HSE06 predicts that V_Ga× (site 4 of 4) in Ga₂AlN₃ [Pm, No. 6] (supercell of 48 atoms) has a mean outward shift of the defect site's first shell of neighbours of 0.171 Å and a largest shift of a host atom of 0.178 Å.